DFT results

MnS2 [Pnnm], +0.75% uniaxial strain along [100] by DFT (PBE) → electronic density of states near the Fermi level (within about 0.2 eV) 0.234 states/eV per atom, largest atomic spin magnetic moment 1.293 Bohr magnetons [experimental value: unstrained MnS2 (Pa-3): ordered moment = 5 μB (for Mn, 4.2 K)]
Ga1 I1 In1 Sb1 [No. 156] by DFT (PBE) → electronic density of states near the Fermi level (within about 0.2 eV) 0.367 states/eV per atom
Al2 Cu1 [No. 139], under biaxial strain of +2.4% in the (001) plane, other dimensions fixed by rev-vdW-DF2 → electronic density of states near the Fermi level (within about 0.2 eV) 0.363 states/eV per atom, Fermi velocity averaged over the Fermi surface 11.36 10⁵ m/s
δ-Pd2Al3 [No. 164] by DFT (PBE) → electronic density of states near the Fermi level (within about 0.2 eV) 0.234 states/eV per atom
Ag2 Al1 Cu1 [No. 156], P = 2.5 GPa by DFT (PBEsol) → electronic density of states near the Fermi level (within about 0.2 eV) 0.206 states/eV per atom, Fermi velocity averaged over the Fermi surface 9.908 10⁵ m/s
In4 O4 Se1 Te1 [No. 65], keeping the Bi4O4TeSe lattice by DFT (r2SCAN) → electronic density of states near the Fermi level (within about 0.2 eV) 0.246 states/eV per atom
C1 Ni1 Si1 [No. 216] by DFT (PBE) → electronic density of states near the Fermi level (within about 0.2 eV) 0.307 states/eV per atom, Fermi velocity averaged over the Fermi surface 4.906 10⁵ m/s
L12 MnNi3 [Pm-3m] by DFT (PBE) → electronic density of states near the Fermi level (within about 0.2 eV) 1.008 states/eV per atom, spin polarisation of the electronic states near the Fermi level 0.69 %, arithmetic mean of the Voigt and Reuss shear moduli 90.19 GPa, E_Hill 230.1 GPa, C11 240.1 GPa, C12 136.4 GPa
Cd2SbI [R-3m] by rev-vdW-DF2 → electronic density of states near the Fermi level (within about 0.2 eV) 0.306 states/eV per atom, Fermi velocity averaged over the Fermi surface 6.916 10⁵ m/s
rock salt VN by DFT (LDA) → electronic density of states near the Fermi level (within about 0.2 eV) 0.802 states/eV per atom, Fermi velocity averaged over the Fermi surface 4.523 10⁵ m/s
NiAgCu4Al2 [R3m], -1.6% uniaxial strain along [11-20] by DFT (PBE) → electronic density of states near the Fermi level (within about 0.2 eV) 0.314 states/eV per atom, energy difference ΔE with respect to the unstrained lattice 0.227 meV per atom, tension-positive uniaxial stress -0.271 GPa
rock-salt CdTe [Fm-3m] by r2SCAN+rVV10 → electronic density of states near the Fermi level (within about 0.2 eV) 0.331 states/eV per atom, Fermi velocity averaged over the Fermi surface 5.495 10⁵ m/s